Simulation summary

According to DFT-r2SCAN, PtV2O6 (P4_2/mnm) has a maximum atomic magnetic moment μ_max of 0.81 μB, a μ_0M of 0.00 T and an energy change from FM to the most stable non-FM ordering of -6.1 meV per magnetic atom. At the DFT-r2SCAN level, Eu3Cu2Se4 (P-1) shows a V/N of 25.2 Å³/atom. According to DFT-r2SCAN, half-Heusler TaPtGa has a ρ of 13.60 g/cc and an E_coh per atom of 6.15 eV per atom. At the DFT-r2SCAN level, BaY2TiO6 (P2_1) shows a formation energy per atom of -3.55 eV per atom. At the r2SCAN+rVV10 level, Ni3Ga2Sb4 (P2_1/m) shows a ρ of 7.94 g/cc, an E_coh per atom of 3.80 eV per atom and a D(E_F) of 0.343 per eV per atom. At the DFT-r2SCAN level, Co2Ni2PdAs (Cmcm) shows a maximum atomic magnetic moment μ_max of 2.05 μB, a μ_0M of 0.70 T, an absolute spin polarisation at the Fermi level of 48 % and an energy change from FM to the most stable non-FM ordering of 5 meV per magnetic atom. According to DFT-r2SCAN, an olivine-type lithium magnesium orthophosphate(010) slab (remark: may be polar) has a surface energy per unit area of 1.44 J m-2. According to DFT-r2SCAN, SrGa2Sn3 (C2/m) has a ρ of 5.63 g/cc, an energy above the convex hull of competing phases of 66 meV/atom, an E_coh per atom of 3.16 eV per atom and a D(E_F) of 0.11 per eV per atom. At the PET-MAD, harmonic, on a structure that the potential relaxed and DFT didn't level, ScAlSiO5 (P2_1/c) shows a minimum optical mode frequency at Γ from a machine-learning force field (MLFF, imaginary modes negative) of 95 1/cm, an ω_max(Γ) (MLIP, no LO-TO splitting) of 1138 1/cm, a MLIP-predicted frequency of the softest cell-doubling mode (negative for an unstable mode) of 55 1/cm, an imaginary soft-mode frequency from an ML potential (most negative value, 0 if none) of 0 1/cm, a highest phonon frequency from a machine-learned interatomic potential of 1261 1/cm and a mean phonon frequency ⟨ω⟩ (MLIP) of 472 1/cm. At the r2SCAN with spin-orbit coupling in second variation level, MnFeO3 (Cc) (remark: hardly tested for such a crystal) shows a μ_orb of the most magnetic atom (r2SCAN) of 0.015 μB. According to DFT-r2SCAN, Na3AgPd2Te4 (Cm) has a compression modulus of 31 GPa. According to DFT-r2SCAN, ZrMn2CoIr4Ga2 (P4/mmm) has a compression modulus of 218 GPa.